| compound | symmetry | system | theory | remark | result |
|---|---|---|---|---|---|
| amorphous InGaZnO4 (a-InGaZnO4) | - | O atom (bonded to 2 In, 1 Ga and 1 Zn; 3.26 Å from the defect) at an O vacancy (charge 0; the missing O was bonded to 1 Ga and 3 Zn; nearest metals Zn at 1.7 Å, Zn at 1.8 Å, Ga at 1.8 Å, Zn at 2.6 Å and In at 3.4 Å) | r2SCAN | such values missed their lab check; a learned potential made the glass; the sign means little, as η is near 1 | electric quadrupole coupling constant C_Q of the O-17 nucleus -1.06 MHz; η_Q 0.92 |
| asymmetric 50.1° grain boundary (2 -3 0)/(-2 8 -7) (Σ39) in bcc W | - | - | r2SCAN | - | excess volume per unit area 0.31 angstrom; minimum W-W distance 2.43 angstrom |
| CN adlayer on the Rh(111) surface | - | surface cell area 1.01 nm² | optB88-vdW//rev-vdW-DF2 | - | adsorbate formation energy, averaged over all adsorbates at 1.0/nm², with respect to CH4(g), NH3(g) and H2(g) 2.19 eV; adsorbate formation energy, averaged over all adsorbates at 2.0/nm², with respect to CH4(g), NH3(g) and H2(g) 2.21 eV; adsorbate formation energy, averaged over all adsorbates at 4.0/nm², with respect to CH4(g), NH3(g) and H2(g) 2.25 eV; adsorbate formation energy, averaged over all adsorbates at 6.0/nm², with respect to CH4(g), NH3(g) and H2(g) 2.35 eV; adsorbate formation energy, averaged over all adsorbates at 7.0/nm², with respect to CH4(g), NH3(g) and H2(g) 2.42 eV; adsorbate formation energy, averaged over all adsorbates at 7.9/nm², with respect to CH4(g), NH3(g) and H2(g) 2.52 eV |
| an adlayer of OH on Mo/N-terminated β-Mo2N(001) | - | 1.08 nm² cell | rev-vdW-DF2 | - | work function at a coverage of 0.9 per nm² 4.18 eV; q_Bader per adsorbate (average, 0.9 nm⁻²) -0.60 e; work function at a coverage of 3.7 per nm² 4.47 eV; q_Bader per adsorbate (average, 3.7 nm⁻²) -0.56 e; work function at a coverage of 5.6 per nm² 4.59 eV; q_Bader per adsorbate (average, 5.6 nm⁻²) -0.55 e |
| GaP | - | hydrogen interstitial, charge 0, spin 1/2, about C3v symmetry, nucleus: P with 4 Ga at 2.36 Å, 5.96 Å from the atom with the most spin, mean of 3 alike | HSE06 | this charge is never the stable one; the isotropic part lacks core polarization | ³¹P A-tensor principal component of least magnitude 24.2 MHz; ³¹P A-tensor principal component of second-largest magnitude 24.7 MHz; ³¹P HFC A_zz (principal value of largest magnitude) 35.3 MHz |
| AlH2F on Al/Ni-terminated NiAl(110) | - | - | rev-vdW-DF2 | - | nearest-neighbour Al_ads–Ni_surf distance 2.44 angstrom; shortest bond from adsorbate Al to surface Al 2.76 angstrom; nearest-neighbour F_ads–Al_surf distance 1.91 angstrom; nearest-neighbour H_ads–Ni_surf distance 1.56 angstrom; d_Al–F of the adsorbed species 1.82 angstrom; max. Al-H bond length (adsorbate) 1.86 angstrom |
| atomic O adlayer on the Ni/Si-terminated NiSi(010) surface (b < a < c) | - | surface cell area 1.16 nm² | r2SCAN+rVV10//rev-vdW-DF2 | not checked against measurements; the surface itself rearranges; may be too high, as it was run without spin | adsorbate formation energy averaged over the layer, 6.9 nm⁻², with the chemical potential set by O2(g) -3.76 eV; adsorbate formation energy averaged over the layer, 10.4 nm⁻², with the chemical potential set by O2(g) -3.75 eV; adsorbate formation energy averaged over the layer, 11.3 nm⁻², with the chemical potential set by O2(g) -3.69 eV; adsorbate formation energy averaged over the layer, 12.1 nm⁻², with the chemical potential set by O2(g) -3.65 eV; adsorbate formation energy averaged over the layer, 13.9 nm⁻², with the chemical potential set by O2(g) -3.58 eV |
| Mo(111) with an adlayer of Al atoms | - | surface cell area 1.2 nm² | rev-vdW-DF2 | at best metastable in rev-vdW-DF2 | work function at a coverage of 17.5 per nm² 4.73 eV; q_Bader per adsorbate (average, 17.5 nm⁻²) 0.30 e |
| amorphous 10:1:1 indium-gallium-zinc oxide | - | O atom (bonded to 4 In; 2.77 Å from the defect) at interstitial H (charge -1; as H on metal; nearest metals In at 1.8 Å, In at 2.1 Å, In at 2.8 Å, In at 2.8 Å and In at 2.8 Å) | HSE06 on r2SCAN geometries | such values missed their lab check; a learned potential made the glass; usually not the lowest form at this charge | electric quadrupole coupling constant C_Q of the O-17 nucleus -1.65 MHz |
| alpha-Al2O3 | R-3c | hafnium-for-aluminum substitution, charge state q = 0, spin S = 1/2, defect density 1×10²⁰ cm⁻³, relaxation time approximation at 300 K | HSE06 (partly with r2SCAN force constants) + T-matrix and Boltzmann transport | the same calculation in r2SCAN missed its lab check; leaves out scattering by the defect's spin or reorientation; may not be converged in the phonon mesh; the force constants are rough | 50% accumulation frequency of the lattice thermal conductivity 5.6 THz; cutoff phonon mean free path for 50% accumulation of κ_lat 24 nm |
| monolayer SnSe in the SnS structure | - | strained by +4% along zigzag and clamped along armchair, atoms relaxed from a polar structure | LDA | not checked against measurements; the polar form is unstable; another form is lower than the polar one | 2D stress in the armchair direction (tensile positive) 0.95 N/m; σ_2D along the zigzag direction (tensile > 0) 1.96 N/m |
| bare Co(0001) | - | Cl atom (bonded to 3 Co of the surface; one of 2 alike) of the adsorbed product of the step MoCl4* → MoCl3* + Cl* (earlier: MoCl5 dissociates at its bond to Cl), coverage 1.19 per nm² | PBEsol ΔSCF on r2SCAN+rVV10 geometries | not checked against measurements; the product may have lower forms | Cl 2p3/2 binding energy plus the adsorbate-free surface's work function minus the 2p3/2 binding energy of Cl bonded to H in gaseous HCl -3.63 eV |
| unsupported 8-cation-layer ZrO2 (112) slab cleaved from the tetragonal P42/nmc phase | - | orientation given for a 3.6 × 3.6 × 5.2 Å bulk cell, each surface carrying 1 adsorbed NH3 per 37 Å² | r2SCAN+rVV10 | not checked against measurements; it may have no barrier to the lower form; sensitive to the arrangement of H; only metastable | (d_1,2 − d_bulk)/d_bulk for cation planes numbered from the face with higher E_vac -8.9 %; (d_2,3 − d_bulk)/d_bulk for cation planes numbered from the face with higher E_vac 3.9 %; (d_3,4 − d_bulk)/d_bulk for cation planes numbered from the face with higher E_vac -0.2 %; (d_4,5 − d_bulk)/d_bulk for cation planes numbered from the face with higher E_vac -0.4 %; (d_5,6 − d_bulk)/d_bulk for cation planes numbered from the face with higher E_vac 0.0 %; (d_6,7 − d_bulk)/d_bulk for cation planes numbered from the face with higher E_vac 4.1 % |
| reactant complex of the gas-phase ligand exchange WH2Cp2 + AlH3 → WH3Cp + AlH2Cp | - | singlet state | PW6B95-D3(BJ)//ωB97X-D3(BJ) | not checked against measurements; strong spin-orbit coupling is left out | H − H(separated reactants) at 298 K -105.3 kJ mol⁻¹ |
| amorphous 1:1:4 indium-gallium-zinc oxide | - | Zn atom (bonded to 4 O; 2.97 Å from the defect) at interstitial H (charge -1; as H on metal; nearest metals Zn at 1.6 Å, Zn at 1.8 Å, In at 2.9 Å, Zn at 3.0 Å and In at 3.3 Å) | HSE06 on r2SCAN geometries | such values missed their lab check; a learned potential made the glass; usually not the lowest form at this charge | ⁶⁷Zn NQCC (C_Q) 24.3 MHz |
| rhombohedral YOF | - | silicon-for-fluorine substitution | r2SCAN | this charge state isn't settled | nearest-neighbour Si–O distance, charge state -1 1.92 angstrom; distance of the Si atom from the lattice site, charge -1 1.73 angstrom; nearest-neighbour Si–Y distance, charge state -2 2.54 angstrom; distance of the Si atom from the lattice site, charge -2 0.27 angstrom; nearest-neighbour Si–Y distance, charge state -3 2.53 angstrom; distance of the Si atom from the lattice site, charge -3 1.54 angstrom |
| Si dangling bond backed by two C and one N near the nitrided SiO2/4H-SiC(11-20) interface | - | 0.6 Å into the 4H-SiC from interface 2, total charge 0, reaction: Si-H + H′2 → Si-H′ + HH′ | HISS | one path at one site in one model; the same calculation in HSE06 missed its lab check | energy of the reaction's starting structure, taking the isolated uncharged passivated site plus H2 in vacuum as zero 0.64 eV; E_TS − [E(neutral passivated site) + E(H2, gas)] 2.95 eV; product-state energy referenced to the isolated neutral passivated defect and gaseous H2 0.15 eV |
| the gas-phase dissociative electron attachment e⁻ + Zr(NH2)(NMe2) → Zr(NMe2)⁻ + NH2 | - | - | r2SCAN-D4//ωB97X-D3(BJ) | not checked against measurements; a ground state's spin is unsure | minimum energy thermochemically required for the reaction at 0 K 3.72 eV |
| dissociation of CHF2CN into CF2CN and H in the gas phase | - | parent molecule: difluoroacetonitrile | PBE0-D3(BJ)//ωB97X-D3(BJ) | not checked against measurements | bond cleavage energy at 0 K 3.82 eV |
| the transition state of the gas-phase reaction WCl5 + cyclo[NHSiH2NHSiH2] → W(cyclo[NSiH2NHSiH2])Cl4 + HCl | - | doublet path; second reactant: a molecular model of a silazane ring of two Si; surface modeled: silicon nitride | ωB97X-D3(BJ) | - | length of the W-Cl bond being cleaved 2.68 angstrom; Mayer bond order (MBO) of the W–Cl bond being broken 0.45; length of the H-N bond being cleaved 1.46 angstrom; Mayer bond order (MBO) of the H–N bond being broken 0.21; interatomic distance R(W-N) of the incipient bond 1.97 angstrom; Mayer bond order (MBO) of the W–N bond being formed 0.93 |
| Cl-Ge(100)(2×1) with one Ge-Cl bond on each dimer atom | - | recoil ejection of Cl from the surface, Cl knocked outward at 0° to the surface normal, no atom higher, 1 Cl-Ge bond to the substrate, 1.28 nm² supercell at 0 K | HSE06 on r2SCAN geometries | the same calculation in r2SCAN missed its lab check on differences between elements' cohesive energies | energy required to fully detach neutral Cl without re-optimisation of any atomic positions 3.50 eV |
| O vacancy close to the Si(001)/HfSiO4 interface | - | in a-HfSiO4 at a distance of 0.4 Å from interface 1, where the upper Si(001) surface meets HfSiO4, position coordinated to 1 Hf and 1 Si | TASK | one site in one model; shallow levels aren't counted | most stable charge state over the full Si bandgap 0.00 e |
| amorphous 1:1:2 indium-gallium-zinc oxide | - | O atom (of a hydroxyl; neighbours Ga at 1.91 Å (which has 4 O), Zn at 2.00 Å (4 O); H at 0.968 Å; 0.97 Å from the defect) at interstitial H (charge +1; as a hydroxyl; nearest metals Ga at 2.4 Å, Zn at 2.5 Å, Ga at 3.2 Å, In at 3.3 Å and In at 3.6 Å) | LAK ΔSCF on r2SCAN geometries | a learned potential made the glass; without the cell's charged background, about 0.2 eV higher per unit of positive charge | O 1s core-level binding energy shift relative to the O average in the defect-free film 2.43 eV |
| neutral P atom interacting with a neutral S atom in vacuum | - | ΔE = E_pair − ΣE_atom, lowest electronic state identified | scalar-relativistic MP2 | not checked against measurements | pair potential V(r) at r = 0.4 Å 1160.8 eV; pair potential V(r) at r = 0.45 Å 841.8 eV; pair potential V(r) at r = 0.5 Å 621.4 eV; pair potential V(r) at r = 0.6 Å 360.7 eV; pair potential V(r) at r = 0.7 Å 225.7 eV; pair potential V(r) at r = 0.8 Å 149.2 eV |
| Ga5Ni | I4/mcm | r2SCAN lattice parameters and atomic positions | r2SCAN + SOC + Boltzmann transport with a constant mean free path | the same calculation in r2SCAN missed its lab check; the mean Hall coefficient's sign depends on the scattering that is assumed; so anisotropic that a polycrystal's value can lie far from the mean | low-field Hall coefficient R_0 for H ∥ a at T = 295 K 0.503 ×10⁻¹⁰ m³/C; initial slope dρ_H/dB of the ordinary Hall resistivity at 295 K for B ∥ c (negative if electron-like) -4.89 ×10⁻¹⁰ m³/C; ordinary ⟨R_H⟩ (295 K, B → 0, orientation average) -1.29 ×10⁻¹⁰ m³/C |
| gas-phase ligand exchange Ti(N(CH3)2)4 + Si2H6 → TiH(N(CH3)2)3 + CH3N(CH3)SiH2SiH3 | - | - | r2SCAN-D4//ωB97X-D3(BJ) | not checked against measurements; the saddle lies below the separated products | H(TS) − H(separated reactants) at 298 K on the singlet (S = 0) surface 39.7 kJ mol⁻¹ |
| gaseous Pd(hfac) | - | name: (hexafluoroacetylacetonato)palladium | B2GP-PLYP-D3(BJ)//ωB97X-D3(BJ) | not checked against measurements | IE_v 9.47 eV; adiabatic ionization energy 8.83 eV; EA_vert 1.72 eV; electron affinity (adiabatic) 1.93 eV; vertical detachment energy of the anion 2.77 eV |
| GaN | - | titanium interstitial, charge +2, spin 1, about C3v symmetry, nucleus: Ga with 4 N at 1.94 to 1.97 Å, 4.08 Å from the atom with the most spin, mean of 3 alike | PBEsol on HSE06 geometries | - | ⁶⁹Ga quadrupole coupling constant 13.6 MHz; site spin magnetisation (Voronoi-cell integration) 0.004 electrons |
| Si(100)-(2×1) passivated with one F per dimer atom (two per dimer) | - | etch step (*Si)2(*SiF)GeF → the surface without it + GeF2(g) (GeF2 leaving, with its neighbour's F; Ge in place of the reacting Si atom), 1.18 nm² surface cell | r2SCAN+rVV10 | the saddle covers only part of the step; the saddle may be that of another motion | ZPE correction to E_a -0.12 eV |
| neutral Mo atom interacting with a neutral Os atom in vacuum | - | lowest-energy electronic solution found | scalar-relativistic r2SCAN | - | HOMO level at 0.8 Å separation -4.57 eV; HOMO level at 0.9 Å separation -4.33 eV; HOMO level at 1 Å separation -4.21 eV; HOMO level at 1.1 Å separation -4.12 eV; HOMO level at 1.2 Å separation -3.75 eV; HOMO level at 1.3 Å separation -3.61 eV |
| dissociation of adsorbed CCHCHCCCH2CC into adsorbed CCHCHCCCHCC and H on Ir(211) | - | - | rev-vdW-DF2 | this method missed its lab check | energy barrier for the surface reaction from the adsorbed initial state 1.06 eV |
| monoclinic HfO2 | P21/c | tellurium-for-oxygen substitution, 4-fold Hf-coordinated O site, mean distance 2.20 Å, total magnetic moment 1 μB for q = +5 and 0 μB for q = +4, metastable configuration for q = +4 | HSE06 | it has rearranged away from the named sites; one charge is never the lowest (negative U); an unsure charge correction; such values missed their lab check | photoluminescence linewidth at 0 K for recombination of a conduction-band electron with the defect in charge state +5 0.46 eV |